Simulation summary

SiCl$_4$ on an unsupported h-BN monolayer, coverage 0.74 per nm², intact
functional: r2SCAN+rVV10
adsorbate net charge from Bader analysis: 0.00 e
vacuum energy level shift on adsorption: -0.01 eV

H$_3$O⁺-assisted Si–N scission of Si(OSiH$_3$)$_2$(OH)-NHSiH$_3$ (SiON cluster model) by HF in water, 3 further explicit waters, etchant at 1 mol/L, its parts already together, associative path
functional: ωB97M-V/C-PCM//B3LYP-D4
remark: this method missed its lab check
Gibbs free energy of the reactant complex relative to the separated reactants at 25 °C: 9.2 kJ/mol
Gibbs free energy difference ΔG at 25 °C of transition state 1 (Si-F formation accompanied by H transfer) with respect to the sum of the isolated reactants: 23.1 kJ/mol
free energy ΔG of the reaction intermediate referenced to infinitely separated reactants (adduct, 25 °C): -6.6 kJ/mol
G(TS2) − G(separated reactants) for the Si–N bond-breaking step at 25 °C: 6.9 kJ/mol
Gibbs energy ΔG of the post-reactive complex relative to the reactants at infinite separation (25 °C): -64.3 kJ/mol

Si$_{0.5}$Ge$_{0.5}$(100)-(2×1):H surface with one H bonded to each dimer atom, recoil ejection of SiH from the surface, kick along the outward normal to the group SiH as a whole, which has 3 Si-Ge bonds to the surface and whose Si lies 1.47 Å below the highest atom, 1.22 nm² cell at 0 K, one trajectory after a recoil of 8.318 eV
functional: r2SCAN molecular dynamics
kinetic energy of the SiH centre-of-mass motion normal to the surface after 7.36 fs: 7.31 eV
kinetic energy of the SiH centre-of-mass motion normal to the surface after 15.29 fs: 5.21 eV
kinetic energy of the SiH centre-of-mass motion normal to the surface after 24.3 fs: 3.32 eV
kinetic energy of the SiH centre-of-mass motion normal to the surface after 35.74 fs: 2.27 eV
kinetic energy of the SiH centre-of-mass motion normal to the surface after 50.16 fs: 1.59 eV
kinetic energy of the SiH centre-of-mass motion normal to the surface after 68.51 fs: 1.15 eV

amorphous SiO$_2$ with 4.1 OH/nm², band of the skeletal bend at CH bonded to two C (mixed with the C-C stretch of CH bonded to two C; skeletal bend at C bonded to two C and Si; the highest in wavenumber of 3 such; one mode per cell) at the reacting site after the step O-H* + SiPh(OMe)3 → O-SiPh(OMe)2* + MeOH, 1.5 nm² cell
functional: GGA-PBEsol
remark: not checked against measurements; one small patch, and a learned potential made the glass; the product may have lower forms; rough, from few k-points
per-cell infrared absorption intensity summed over x and y in the surface plane: 24 km/mol

a-InGaZnO$_4$, O atom (neighbours Ga at 1.87 Å (which has 5 O), Zn at 1.91 Å (4 O), In at 2.10 Å (5 O); 2.56 Å from the defect) at interstitial H (charge -1; as H on metal; nearest metals Zn at 1.6 Å, In at 2.0 Å, Zn at 2.5 Å, Zn at 2.5 Å and Ga at 3.0 Å)
functional: HSE06 on r2SCAN geometries
remark: such values missed their lab check; a learned potential made the glass; usually not the lowest form at this charge
¹⁷O NMR quadrupolar coupling parameter C_Q: 4.43 MHz
quadrupolar asymmetry parameter η$_Q$: 0.70

germanium (Ge) in Fd$\bar{3}$m, no. 227, In_Ge at the (111) intrinsic stacking fault, charge -1
functional: r2SCAN (VASP)
net atomic charge of In from Bader analysis, site nearest the fault plane: 0.4 e
distance from In on the site closest to the fault plane to its nearest Ge neighbor: 2.568 Å
off-center displacement of In at the site closest to the fault plane: 0.01 Å
indium Bader net charge away from the fault (bulk-like site): 0.4 e
shortest In–Ge bond length far from the fault: 2.559 Å
off-center displacement of In far from the fault: 0.00 Å

Si–N bond cleavage in the silicon nitride cluster model Si(OH)$_3$-NH$_2$ by HF with H$_3$PO$_4$ in aqueous solution, 3 further explicit waters, etchant at 1 mol/L, its parts already together, associative path
functional: ωB97M-V/SMD//B3LYP-D4
remark: this method missed its lab check
Gibbs free energy of the reactant complex relative to the separated reactants at 25 °C: -6.7 kJ/mol
Gibbs free energy difference ΔG at 25 °C of transition state 1 (Si-F formation accompanied by H transfer) with respect to the sum of the isolated reactants: 1.6 kJ/mol
free energy ΔG of the reaction intermediate referenced to infinitely separated reactants (adduct, 25 °C): -47.9 kJ/mol
G(TS2) − G(separated reactants) for the Si–N bond-breaking step at 25 °C: -23.3 kJ/mol
Gibbs energy ΔG of the post-reactive complex relative to the reactants at infinite separation (25 °C): -79.8 kJ/mol

fivefold-coordinated site on the α-AlF$_3$ (01$\bar{1}$2) surface, reaction Al* + 3 F* + en(g) → Al vacancy + AlF3(en)(g) (en = ethylenediamine) at a top Al atom (originally bonded to 5 F), 1.92 nm² cell
functional: ωB97M-V//r2SCAN+rVV10
remark: not checked against measurements
overall ΔE per removed atom: 3.36 eV

O at an interstitial site in amorphous In-Ga-Zn oxide (In:Ga:Zn = 3:2:1 at. ratio), charge -2, as an oxide ion, with O bonded to Ga at 1.84 Å, In at 2.08 Å, In at 2.16 Å
functional: r2SCAN meta-GGA
remark: a learned potential made the glass
largest harmonic vibrational wavenumber with only the defect atoms free to move: 608 cm⁻¹
q$_{Bader}$ of that O: -1.29 e

clean α-Al$_2$O$_3$(0001), surface Al atom (bonded to 3 O, and to F of the adsorbate; 0.5 Å above the adsorbate-free surface's top heavy atom) beside reacted HF (split into F (on Al) and H (on O)), coverage 0.73 per nm²
functional: PBEsol ΔSCF on r2SCAN+rVV10 geometries
remark: its lab check passed, but had no case like this; other products may be lower
Al 2p3/2 core-level shift with respect to the substrate line: 0.00 eV

HZO (HfZrO$_4$) in Pc, no. 7, substitutional C impurity at the O site ($\mathrm{C_{O}}$), polar orthorhombic phase, Hf and Zr in alternate (001) planes, charge +3, spin 1/2, on the O site with 2 Hf and 2 Zr at a mean 2.19 Å, about C1 symmetry, nucleus: O with 1 C at 1.38 Å, 2 Zr at 2.16 to 2.48 Å and 1 Hf at 2.29 Å, 1.38 Å from the atom with the most spin
functional: PBEsol on HSE06 geometries
isotropic part of the ¹⁷O hyperfine tensor: -3.47 MHz
electron–nuclear dipolar coupling constant T for ¹⁷O (A∥ = A$_{iso}$ + 2T): -14.5 MHz
oxygen-17 quadrupole coupling constant (QCC): -6.05 MHz
integrated spin magnetization in the atom's Voronoi volume: 0.092 electrons

HfO$_2$ in the polar orthorhombic Pca2_1 phase, (001) film at -3% biaxial strain, uniform polarization reversal with the polar and spacer layers swapping roles
functional: r2SCAN meta-GGA
remark: not checked against measurements
ferroelectric switching energy barrier: 92.5 meV per formula unit
½ΔP on switching, c-axis component: 62.0 μC/cm²

a-Si$_2$N$_2$O with NH$_2$, OH and NH surface densities of 1.7, 3.4 and 3.4 nm⁻², reaction O-H* + PCl3 → O-PCl2* + HCl, 1.18 nm² cell
functional: r2SCAN+rVV10
remark: this method missed its lab check on barriers; its edge-sharing tetrahedra may be unusually reactive; one patch of a glass that a learned potential made; the slab has a lower form
activation energy from the adsorbed state: 0.98 eV
E$_{TS}$ relative to the separated reactants: 0.45 eV

wurtzite ZnO in P63mc, Ni on Zn's site, charge +1, spin 3/2, about C3v symmetry, nucleus: Zn with 4 O at 1.96 to 2.03 Å, 3.22 Å from the atom with the most spin, mean of 3 alike
functional: PBEsol on HSE06 geometries
C$_Q$(⁶⁷Zn): 10.1 MHz
integrated spin magnetization in the atom's Voronoi volume: 0.009 electrons

Ta$_5$Sb$_4$ in I4/m, no. 87, r2SCAN structure
functional: HSE06 + Boltzmann transport with a constant relaxation time
remark: the same calculation in r2SCAN missed its lab check on Hall coefficients for a constant mean free path; a component's sign depends on the scattering that is assumed
low-field ordinary Hall constant at 295 K for a field applied along the a direction (positive if hole-like): -0.927 ×10⁻¹⁰ m³/C
295 K low-field ordinary Hall coefficient (B along c, electrons negative, holes positive): -15.6 ×10⁻¹⁰ m³/C
directionally averaged low-field Hall coefficient R$_0$ at T = 295 K: -5.83 ×10⁻¹⁰ m³/C

amorphous ZrO2, one Ar atom, at one cell's lowest site, centred 2.31 Å from the nearest atom of the undisturbed glass, closest contact Ar to O 2.50 Å
functional: r2SCAN+rVV10
remark: not checked against measurements; a learned potential made the glass; bonds of the glass change
solution energy (relative to the free gas, negative if bound): 1.25 eV
change in zero-point energy on dissolution: 0.04 eV

GaAs (F-43m) with Cd on 3.7% of the Ga sites (8.1×10²⁰ cm⁻³), periodic array of neutral dopants, at the undoped r2SCAN lattice, no spin-orbit coupling
functional: TASK on r2SCAN geometries
remark: not checked against measurements
number of mobile holes per impurity atom: 1

cobalt disilicide (CoSi$_2$) in Fm$\bar{3}$m, no. 225, fluorite-type structure, in shear on (001) along [110], other stresses relaxed
functional: r2SCAN meta-GGA
remark: not checked against measurements; the structure may change to another form before the highest stress; in r2SCAN an instability sets in before the peak
engineering shear strain γ at the ideal shear strength: 38.5 %

clean TiN(100), reaction HfCl4 → HfCl3* + Cl* at a full inhibitor layer of butylphosphonic acid (bound by BuPO3H2 → PC4H10O3* + ½ H2; 5.6 per nm²), 1.78 nm² cell
functional: optB88-vdW//r2SCAN+rVV10
remark: not checked against measurements; from a constrained structure, not a true saddle
E$_{TS}$ relative to the separated reactants: 7.41 eV
change in transition-state energy on inhibition, inhibited minus uninhibited, most favourable site on each surface: 9.25 eV

the gas-phase dissociative electron attachment e⁻ + GeF3(OH) → GeF2(OH)⁻ + F
functional: B2GP-PLYP-D3(BJ)//ωB97X-D3(BJ)
remark: not checked against measurements
thermochemical onset at 0 K: 2.05 eV

gas-phase oxidative addition Ru(C2H5)Cp(CO) + H2 → RuH2(C2H5)Cp(CO)
functional: PW6B95-D3(BJ)//ωB97X-D3(BJ)
remark: the same calculation in ωB97M-V missed its lab check on transition metals' reaction enthalpies; a species has a lower, rearranged form
enthalpy change from reactants to products at 298 K: -13.1 kJ/mol

beta-Si3N4 in P63/m, C on Si's site next to a vacancy of N, charge -2, spin 1/2, on the N site with 3 Si at a mean 1.74 Å, about C1 symmetry, nucleus: Si with 4 N at 1.72 to 1.73 Å, 2.59 Å from the atom with the most spin
functional: PBEsol on HSE06 geometries
remark: the isotropic part lacks core polarization
²⁹Si isotropic hyperfine coupling constant: -61.2 MHz
axial spin-dipolar term b of the ²⁹Si A-tensor (A∥ = a$_{iso}$ + 2b): -3.57 MHz

amorphous In-Ga-Zn-O (In:Ga:Zn = 2:1:2), O atom (bonded to 2 Ga and 2 Zn at 1.88 to 2.12 Å), defect-free, quenched sample 2
functional: LAK on r2SCAN geometries
remark: such values missed their lab check; a learned potential made the glass
¹⁷O NMR quadrupolar coupling parameter C_Q: -2.92 MHz

solid Ru(C5H3BrI)(C5H5) (C5H3BrI has SMILES Brc1c[cH-]cc1I), molecular crystal, space group P212121, 4 formula units per primitive cell, hypothetical packing copied from the Fe analogue
functional: r2SCAN-D4//rev-vdW-DF2
remark: the same calculation in rev-vdW-DF2 missed its lab check on differences between like compounds; melting and decomposition are ignored; this method overstates metal-organics' vapor pressures, on average over tenfold
log10 of the vapor pressure in Pa at 25 °C: 1.0
log10 of the vapor pressure in Pa at 50 °C: 2.2
log10 of the vapor pressure in Pa at 100 °C: 4.0
log10 of the vapor pressure in Pa at 150 °C: 5.4
temperature at which the vapour pressure of the solid reaches 1 Torr: 322 K